crystal & symmetry & system & method & remark & result \\
\hline
hexagonal TaN & P-62m, hexagonal & bound Br–vacancy pair, with the vacancy on the N site,, 5 Ta and 6 N around the bromine atom & r²SCAN & rough, from a coarse k-mesh & relaxation volume 15.9 Å³ \\
an As dangling bond (backed by one Al, one Ga and one In) with added O near the interface of Al2O3 on As-terminated In0.5Ga0.5As(001) & - & 0.8 Å into the In0.5Ga0.5As from interface 2, the lower As-terminated (001) face of In0.5Ga0.5As against Al2O3 & HISS & one site in one model; the defect moves or rebonds away from this site; the site was built around H, so may be tight; a lower structure may be missing; the passivant also bonds to other atoms; not checked against measurements & binding energy (positive if bound) relative to a free O atom (charge +1 before and after) 6.04 eV; binding energy (positive if bound) relative to a free O atom (Fermi level at the VBM of In0.5Ga0.5As) 6.04 eV; binding energy (positive if bound) relative to a free O atom (Fermi level at mid-gap of In0.5Ga0.5As) 6.04 eV \\
the reaction W(CO)6(g) + chd(g) → W(s) + C6H6(g) + 1/2 CHCCHCHCCH(g) + 3 CO2(g) & - & chd: 1,3-cyclohexadiene & RPBE//rev-vdW-DF2 & this method missed its lab check, putting depositions too far uphill & electronic reaction energy -0.22 eV; reaction free energy with each gas at 1 bar (200 °C) -1.64 eV; reaction free energy with each gas at 1 bar (300 °C) -1.92 eV; reaction free energy with each gas at 1 bar (400 °C) -2.20 eV \\
hcp Hf (30-34)[1-210] symmetric tilt grain boundary & - & - & r²SCAN & - & radius of the largest interstitial hole, to the nearest nucleus 2.24 Å \\
anatase TiO2(001) with a terminal hydroxyl coverage of 4.7 OH/nm² & - & reaction O-H* + Zr(NMe2)4 → O-Zr(NMe2)3* + HNMe2 (first ligand exchange), 1.28 nm² supercell & r2SCAN+rVV10 & not checked against measurements & reaction energy (from the separated reactants to the separated products, at the best site found) -2.17 eV \\
dissociation of adsorbed Al(N(CH3)2)2 into adsorbed Al(N(CH3)2) and N(CH3)2 on Al/Ru-terminated RuAl(110) & - & - & r2SCAN+rVV10//rev-vdW-DF2 & this method puts whole depositions too far uphill; the slab's lower magnetic state isn't used & reaction energy (each species adsorbed separately) 0.25 eV \\
tetragonal Zn2SnO4 & P4_122, tetragonal & Si_i & DD-RSH-CAM & this charge state isn't settled & distance from the Si atom to its nearest neighbour, O (charge +2) 1.61 Å \\
clean NiSi(010) surface (indexed in Pnma with b as the shortest axis) & - & N atom (bonded to 2 C and Hf, and to Si of the surface; one of 2 alike) of intact adsorbed Hf(NMe2)4, coverage = 0.44/nm2 & PBEsol ΔSCF on r2SCAN+rVV10 geometries & not checked against measurements; the thin slab distorts; the surface is metastable, as it has a lower form; partly dissociated, with a bond stretched by over 18% & core-level N 1s binding-energy shift (relative to N bonded to 2 C and Hf in gaseous Hf(NMe2)4, after adding the adsorbate-free surface's work function) 0.79 eV \\
amorphous InZnO_x (In/Zn = 1/5) & - & Zn atom (bonded to 4 O; 3.78 Å from the defect) at an O vacancy (charge +2; the missing O was bonded to 1 In and 3 Zn; nearest metals Zn at 1.7 Å, Zn at 1.9 Å, Zn at 2.5 Å, In at 2.7 Å and Zn at 3.3 Å) & HSE06 on r2SCAN geometries & such values missed their lab check; a learned potential made the glass; includes a lasting rearrangement of the glass & quadrupole coupling C_Q of ⁶⁷Zn -11.7 MHz \\
clean GaN(10-10) surface & - & ordered monolayer of the alcohol C8H18O (R-OH → RO* + H*, R = octyl, H* on a surface anion) & rev-vdW-DF2 & not checked against measurements; a small difference, which magnifies errors & reaction energy per added molecule (on going from 2.43 to 3.04 per nm², negative if favourable) -3.4 eV; reaction energy per added molecule (on going from 3.04 to 4.06 per nm², negative if favourable) -3.0 eV \\
gaseous Ta(OEt)4 & - & name: tetraethoxotantalum & G0W0@ωB97X-D3(BJ)//ωB97X-D3(BJ) & not checked against measurements & binding energy of occupied level 7 (counted from the highest, with levels of like energy grouped) 13.2 eV; binding energy of occupied level 8 (counted from the highest, with levels of like energy grouped) 13.5 eV; binding energy of occupied level 9 (counted from the highest, with levels of like energy grouped) 14.1 eV; binding energy of occupied level 10 (counted from the highest, with levels of like energy grouped) 14.4 eV; binding energy of occupied level 11 (counted from the highest, with levels of like energy grouped) 15.4 eV; binding energy of occupied level 12 (counted from the highest, with levels of like energy grouped) 15.9 eV \\
zircon (ZrSiO4) & - & P_Si-H_i pair, q = 0 & r²SCAN & such values missed their lab check, which had only other elements & initial-state Zr 3d binding-energy shift from the perfect crystal (one atom 2.8 Å from the defect's centre) 0.18 eV; initial-state Zr 3d binding-energy shift from the perfect crystal (one atom 3.2 Å from the defect's centre) 0.08 eV; initial-state Zr 3d binding-energy shift from the perfect crystal (one atom 3.5 Å from the defect's centre) -0.27 eV; initial-state Zr 3d binding-energy shift from the perfect crystal (one atom 4.5 Å from the defect's centre) 0.17 eV \\
amorphous Ga-Zn oxide (Ga:Zn = 5:1) & - & metal atom (of those within 4 Å) whose 1s level changes most at interstitial H (charge +1) & LAK ΔSCF on r2SCAN geometries & not checked against measurements; a learned potential made the glass; some sites include a lasting rearrangement of the glass & scatter (1σ) of the core-level Ga 2p binding-energy shift (over 22 sites where that is Ga) 0.27 eV; scatter (1σ) of the core-level Zn 2p binding-energy shift (over 11 sites where that is Zn) 0.53 eV \\
the gas-phase oxidative addition RuCl2(CO)2 + N2H4 → Ru(NH2)2Cl2(CO)2 & - & - & transition-state theory with Eckart tunneling on PW6B95-D3(BJ)//ωB97X-D3(BJ) & the same calculation in ωB97M-V missed its lab check on rates; spin-contaminated; may be far slower at low pressure; the pair may be trapped as a complex & log10 of the rate constant in cm³ molecule⁻¹ s⁻¹ (100 °C, high-pressure limit) -19.8; log10 of the rate constant in cm³ molecule⁻¹ s⁻¹ (200 °C, high-pressure limit) -18.7; log10 of the rate constant in cm³ molecule⁻¹ s⁻¹ (300 °C, high-pressure limit) -17.9; log10 of the rate constant in cm³ molecule⁻¹ s⁻¹ (400 °C, high-pressure limit) -17.3 \\
reaction Mo((CH3)3CN)(N(CH3)2)2* → Mo(N(CH3)2)2* + (CH3)3CN* on Mo/Si-terminated tetragonal MoSi2(110) & - & - & rev-vdW-DF2 & this method missed its lab check & activation barrier from the adsorbed reactant 1.15 eV \\
cubic Ir & Fm-3m, cubic & N_i at the 1/2⟨110⟩ 60° dislocation, dislocation with b = 1/2⟨110⟩ lying along ⟨110⟩ in the (111) slip plane, defect–image distance 8.1 Å along the line & GGA-PBEsol & - & distance of its best site from the core's centre 4.7 Å \\